Computed values

ordered Hf<sub>0.5</sub>Zr<sub>0.5</sub>O<sub>2</sub> in Pc, no. 7, (V<sub>O</sub> + W<sub>Hf</sub>) complex, polar orthorhombic phase, Hf and Zr in alternate (001) planes, charge -1, spin 1/2, on the O site with 1 Hf and 2 Zr at a mean 2.11 Å, about C1 symmetry, nucleus: Zr with 7 O at 2.03 to 2.32 Å, 3.44 Å from the atom with the most spin by r2SCAN on HSE06 geometries (remark: hardly checked against measurements for such a metal; this charge is never the stable one; the ground state is unsure; the isotropic part is numerically unsure by about 3 MHz; the isotropic part lacks core polarization; in a test radical the isotropic part was over 25% off the all-electron value) => isotropic component of the ⁹¹Zr hyperfine tensor -6.58 MHz
baddeleyite (zirconium(IV) oxide), (F<sub>i</sub> + Al<sub>Zr</sub>) complex, charge -1, spin 1/2, about C1 symmetry, nucleus: Zr with 7 O at 2.09 to 2.29 Å and 1 F at 2.15 Å, 2.21 Å from the atom with the most spin by DFT-HSE06 (remark: this charge is never the stable one; the isotropic part is numerically unsure by about 3 MHz; the isotropic part lacks core polarization) => isotropic component of the ⁹¹Zr hyperfine tensor 12.7 MHz